Calculated properties

Compound	Symmetry	System	Method	Lowest optical phonon frequency at Γ (imaginary shown as negative) [cm-1]
orthorhombic Nb2O5 (niobium(V) oxide)	Pmmn, no. 59	+2% [001] uniaxial strain, lateral dimensions fixed	CHGNet 0.3.0 (machine-learned potential)	33.97
hexagonal Ga2TeSe	P-6m2, no. 187	under 2 GPa pressure	DFT-LDA	19.80
orthorhombic BaHfInSn2	Cmmm, no. 65	-	PET-OMAD-S (machine-learned potential)	-25.66
rhombohedral ScAlO3 (scandium aluminate)	R3c, no. 161	under 4 GPa pressure	DFT (PBEsol)	240.7
trigonal GaBSb2	P3m1, no. 156	-	DFT (PBE)	50.86
PbSi4C5	R3m	-1.2% biaxial strain in the (0001) plane	DFT (PBE)	75.16
tellurium-I	-	+2.4% strain applied along the [0001] axis	r2SCAN+rVV10	85.34
ZnVAsO6	Cm	-	PET-OMat-S (machine-learned potential)	47.20